Calculations on HNMe2 adsorbed on GaAs(110), with one OH on each top Ga and one H on each top As (coverage 0.74 per nm², intact) with ωB97M-V//r2SCAN+rVV10 (remark: not checked against measurements; the surface is metastable, as it has a lower form; at best metastable, as a reacted form is lower in r2SCAN+rVV10; a bond of the surface opens) yield an adsorption energy, negative when adsorption is favourable of -1.00 eV.
With r2SCAN+rVV10//rev-vdW-DF2, we obtain for SiClI₃ on the Co/Si-terminated (110) surface of CoSi₂ (remark: the same calculation in rev-vdW-DF2 missed its lab check) a surface binding energy of the adsorbate, E_b (negative if bound) of -1.24 eV and an E_form using HCl, SiH₄, HI and H₂ gases as references of -4.10 eV.
With r2SCAN+rVV10//rev-vdW-DF2, we obtain for HfCpCl3 adsorbed on Si-terminated HfSi(210) (axes b < c < a) (remark: the same calculation in rev-vdW-DF2 missed its lab check) a surface binding energy of the adsorbate, E_b (negative if bound) of -2.48 eV and a formation energy referenced to solid Hf and gas-phase CH₄, HCl and H₂ of -1.68 eV.
Calculations on SiH3(NMe2) adsorbed on bare Ge(111), with adatoms and rest atoms (2×2) (intact molecule, surface coverage 0.60 nm^-2) with HSE06-D3//r2SCAN+rVV10 (remark: the same calculation in r2SCAN+rVV10 missed its lab check) yield an adsorption energy, negative when adsorption is favourable of -0.76 eV.
With rev-vdW-DF2, we obtain for Ir(EtCp)(cod) adsorbed on Ir(111) precovered with 3.7 CO per nm² (1.61 nm² cell, cod: 1,5-cyclooctadiene) (remark: this method missed its lab check on clean surfaces) a surface binding energy of the adsorbate, E_b (negative if bound) of -1.40 eV.
With HSE06-D3//r2SCAN+rVV10, we obtain for CoCp2 adsorbed on bare InP(110) (coverage 0.68 per nm², intact) (remark: the same calculation in r2SCAN+rVV10 missed its lab check) an adsorption energy, negative when adsorption is favourable of -1.09 eV.
Calculations on RuCp2 adsorbed on bare α-Al2O3(1-102) (intact molecule, surface coverage 0.82 nm^-2) with RPBE-D3//r2SCAN+rVV10 (remark: not checked against measurements) yield an adsorption energy, negative when adsorption is favourable of -0.77 eV.
With r2SCAN+rVV10//rev-vdW-DF2, we obtain for HF on Si-terminated tetragonal WSi₂(112) with 16.9 preadsorbed F atoms per nm² (cell cross-section 1.24 nm^2) (remark: the same calculation in rev-vdW-DF2 missed its lab check on clean surfaces; the surface itself rearranges; the layer has a lower arrangement that the search missed; may include a further rebuilding of the surface) a surface binding energy of the adsorbate, E_b (negative if bound) of -0.28 eV and an adsorption energy difference from the bare surface (positive if weaker) of 0.03 eV.
With optB88-vdW//rev-vdW-DF2, we obtain for the Co(CO)₄ adsorbate on the CoSi(100) slab with mixed Co–Si termination and a pre-existing adlayer of 2.6 N(CH₃)₂ units per nm² (cell cross-section 1.17 nm^2) (remark: the same calculation in rev-vdW-DF2 missed its lab check on clean surfaces; an adsorbed state may be short-lived; it may split as it lands) a surface binding energy of the adsorbate, E_b (negative if bound) of -2.85 eV.
With r2SCAN+rVV10//rev-vdW-DF2, we obtain for SiF₂I₂/NiSi(010) (Ni/Si-terminated, axis convention b < a < c) (remark: the same calculation in rev-vdW-DF2 missed its lab check) a surface binding energy of the adsorbate, E_b (negative if bound) of -0.67 eV and an E_form using HF, SiH₄, HI and H₂ gases as references of -4.66 eV.
With r2SCAN+rVV10//rev-vdW-DF2, we obtain for SiH₂F₂ on the Si/Ti-terminated (0001) surface of Ti₅Si₃ (remark: the same calculation in rev-vdW-DF2 missed its lab check; run without spin, with rev-vdW-DF2's change with spin added; the program warned about an electronic state) a surface binding energy of the adsorbate, E_b (negative if bound) of -2.56 eV and an energy of formation from HF(g), SiH₄(g) and H₂(g) of -5.17 eV.
Calculations on AlI₃ on the Al-terminated (110) surface of γ-TiAl bearing 8.8 Cl atoms per nm² (cell cross-section 1.37 nm^2) with r2SCAN+rVV10//rev-vdW-DF2 (remark: the same calculation in rev-vdW-DF2 missed its lab check on clean surfaces; the surface itself rearranges; the layer rearranges into a higher form than its reference, and a lower one may exist; the layer has a lower arrangement that the search missed; the search may have missed a lower arrangement of the layer; may include a further rebuilding of the surface; the layer is metastable; the slab's lower magnetic state isn't used) yield a surface binding energy of the adsorbate, E_b (negative if bound) of -1.53 eV.
Calculations on Ru(CO)₄ adsorbed on Ru(0001) with an O precoverage of 5.0 nm⁻² (cell cross-section 1.59 nm^2) with optB88-vdW//rev-vdW-DF2 (remark: the same calculation in rev-vdW-DF2 missed its lab check on clean surfaces; a ligand is bound by another atom than usual) yield a surface binding energy of the adsorbate, E_b (negative if bound) of -3.29 eV.
With r2SCAN+rVV10, we obtain for CHF₃ on clean Pd(111) (intact molecule, surface coverage 0.95 nm^-2) (remark: this method missed its lab check) an adsorption energy, negative when adsorption is favourable of -0.32 eV.
Calculations on AsH₃/fluorinated w-ZnO(101̄0) (11.9 F nm⁻²) (intact molecule, surface coverage 0.75 nm^-2) with r2SCAN+rVV10 (remark: not checked against measurements; the surface is metastable, as it has a lower form) yield an adsorption energy, negative when adsorption is favourable of -0.57 eV.
Calculations on O2 adsorbed on GaN(0001), with three F for every four top Ga atoms (coverage 0.95 per nm², intact) with RPBE-D3//r2SCAN+rVV10 (remark: not checked against measurements; the slab has an unscreened polarization field) yield an adsorption energy, negative when adsorption is favourable of 0.06 eV.
Calculations on the AlCl₃ adsorbate on the CoAl(110) slab with mixed Al–Co termination and a pre-existing Al adlayer of 14.3 atoms/nm² (cell cross-section 0.91 nm^2) with optB88-vdW//rev-vdW-DF2 (remark: the same calculation in rev-vdW-DF2 missed its lab check on clean surfaces) yield a surface binding energy of the adsorbate, E_b (negative if bound) of -2.36 eV.
Calculations on Rh(CH₂CHCH₂)(CO)₂ adsorbed on Rh(111) with a precoverage of 6.0 NH nm⁻² (cell cross-section 1.01 nm^2) with rev-vdW-DF2 (remark: this method missed its lab check on clean surfaces; the layer rearranges into a higher form than its reference, and a lower one may exist) yield a surface binding energy of the adsorbate, E_b (negative if bound) of -2.38 eV and an adsorption energy difference from the bare surface (positive if weaker) of 0.89 eV.
Calculations on AlH(CH3)2 adsorbed on Al/Ni-terminated NiAl(110) precovered with 5.3 CH3 per nm² (0.94 nm² cell) with rev-vdW-DF2 (remark: this method missed its lab check on clean surfaces) yield a surface binding energy of the adsorbate, E_b (negative if bound) of -1.96 eV and an adsorption energy difference from the bare surface (positive if weaker) of -0.17 eV.
With RPBE-D3//r2SCAN+rVV10, we obtain for Ti(OiPr)4 adsorbed on chlorinated monoclinic HfO2(-111), with 2.3 terminal Cl and 6.9 bridging Cl per nm² (intact molecule, surface coverage 0.57 nm^-2) (remark: not checked against measurements) an adsorption energy, negative when adsorption is favourable of -0.91 eV.
Calculations on atomic N adsorbed on AlN(10-10), with one F on each top Al and one H on each top N (θ = 1.08 nm⁻²) with r2SCAN+rVV10 (remark: not checked against measurements; a bond of the surface opens) yield an adsorption energy, negative when adsorption is favourable of -1.86 eV and an adsorption energy relative to ½ N₂ of 2.94 eV.
Calculations on Al(N(CH3)2)3 adsorbed on Al/Sc-terminated Al3Sc(111) precovered with 10.3 Sc per nm² (cell cross-section 2.03 nm^2) with optB88-vdW//rev-vdW-DF2 (remark: the same calculation in rev-vdW-DF2 missed its lab check on clean surfaces; the surface itself rearranges) yield a surface binding energy of the adsorbate, E_b (negative if bound) of -3.91 eV and an adsorption energy difference from the bare surface (positive if weaker) of -1.77 eV.
With r2SCAN+rVV10, we obtain for the W(CO)₆ adsorption complex on an isolated two-dimensional WS₂ single layer (intact molecule, surface coverage 0.72 nm^-2) (remark: not checked against measurements) an adsorption energy, negative when adsorption is favourable of -0.37 eV.
With HSE06-D3//r2SCAN+rVV10, we obtain for Sn(NMe2)4 adsorbed on Si(111), with one Cl on each top Si atom (coverage 0.87 per nm², intact) (remark: not checked against measurements) an adsorption energy, negative when adsorption is favourable of -0.63 eV.